Simulation summary

| crystal | case | functional | remark | result |
|---|---|---|---|---|
| interstitial H near the interface of SiO2 with Al0.25Ga0.75N of either polarity | 1.5 Å into the amorphous SiO2 from interface 1, the metal face, (0001), of Al0.25Ga0.75N against SiO2, bonded to 1 N at charge +1, bonded to 1 Al at charge -1 | HISS | one site in one model; its depth differs with its charge; the same calculation in HSE06 missed its lab check | trap energy ET − EV for the +1/-1 transition, with respect to the Al0.25Ga0.75N valence band 2.98 eV |
| •N≡Si2Ga dangling bond with an added F, near the interface of Si3N4 on polar-face Al0.25Ga0.75N | 1.4 Å into the amorphous Si3N4 from interface 1, the metal face, (0001), of Al0.25Ga0.75N against Si3N4 | HISS | one site in one model; a lower structure may be missing; the passivant doesn't stay bonded at the defect; the defect moves or rebonds away from this site; a nearby site is lower; a lower state of another sort isn't counted; the same calculation in HSE06 missed its lab check | trap energy ET − EV for the 0/-1 transition, with respect to the Al0.25Ga0.75N valence band 1.35 eV |
| near-interfacial nitrogen vacancy in the Al2O3/Al0.25Ga0.75N(0001) system | 6.1 Å into the Al0.25Ga0.75N from interface 2, the N face, (000-1), of Al0.25Ga0.75N against Al2O3, at a site bonded to 1 Al + 3 Ga | r²SCAN | one site in one model; a metastable level in HSE06; the same calculation in HSE06 missed its lab check | trap energy ET − EV for the +3/+2 transition, with respect to the Al0.25Ga0.75N valence band 0.16 eV; trap energy ET − EV for the +2/+1 transition, with respect to the Al0.25Ga0.75N valence band 0.05 eV |